First-principles data

At the r2SCAN+rVV10 level, the Ta₂N(0001)/YbIn(111) interface shows a work of interfacial separation of 2.95 J/m^2, a shortest nearest-neighbour distance across the interface of 2.97 Å and a contact potential difference (CPD) of 0.63 eV. At the r2SCAN+rVV10 level, Ti(0001) deposited on NaCl(110) (remark: this method failed a lab check: a work of adhesion's change between two substrates) shows a work of separation (WoS) of 0.89 J/m^2, a metal–substrate work of adhesion Wa (not exceeding 2σ_metal) of 0.89 J/m^2 and a Young's contact angle of 129 degrees.